Computed values

Q: What does MS-B86bl give for Cd4Zn4S3Se5 in P3m1, No. 156 (remark: doubtful: it includes the strain energy of another functional's geometry)?
A: The E_form is -0.58 eV atom⁻¹.

Q: What does PBEsol give for ZrTi3N4 in I4/mmm?
A: The E_form is -1.87 eV atom⁻¹.

Q: What does r²SCAN give for NbNiSi2 in P4/nmm, No. 129 (remark: doubtful)?
A: The E_form is -0.59 eV atom⁻¹.

Task: estimate the r²SCAN result for BaSr2CaO4 in P4/mmm, No. 123.
Answer: E_form -2.92 eV atom⁻¹

Q: What does PET-OMat-S (machine-learned potential) give for PuTe2 in P4/nmm?
A: The E_form is -0.99 eV atom⁻¹.

Task: estimate the MACE-MPA-0 (machine-learned potential) result for Ti2Ta2NbRu5 in P4/mmm, No. 123.
Answer: E_form -0.49 eV atom⁻¹

Q: What does PBEsol give for Pt2FeNi2Si2 in C2/m, No. 12?
A: The E_form is -0.49 eV atom⁻¹.

Q: What does HSE06 give for Mg2Zn3S3Te2 in R3m?
A: The E_form is -1.01 eV atom⁻¹.

Task: estimate the r²SCAN result for Rb2TlBr3 in Immm, No. 71.
Answer: E_form -1.74 eV atom⁻¹

Q: What does PBEsol give for Au5Ag4In2 in Pbam?
A: The E_form is -0.07 eV atom⁻¹.

Q: What does HSE06 give for Co5Pd3 in I4/mmm, No. 139 (remark: doubtful: it includes the strain energy of another functional's geometry)?
A: The E_form is -0.16 eV atom⁻¹.

Task: estimate the PBEsol result for SrMg2F6 in P-31m, No. 162.
Answer: E_form -3.65 eV atom⁻¹